Simulation summary

1. substitutional P on Si sites at the CoSi(001)/TiN(111) interface (B20 CoSi, N-terminated TiN), lowest-energy site, one solute atom per 1.15 nm², 6:15 surface unit cell match, twist angle 0°, TiN strain 1.5% and -2.4%: r²SCAN (remark: an idealized interface, with no sites tried inside the TiN; r2SCAN probably overstates its magnetism; may not be fully relaxed; the host has moments that may be an artifact; the interface was relaxed in a higher electronic state) shortest P-Co distance from the solute 2.16 angstrom, shortest P-Si distance from the solute 2.53 angstrom, shortest P-N distance from the solute 2.93 angstrom, Q_Bader(P solute) -0.37 e, site volume of the P solute from Voronoi tessellation 11.0 Å^3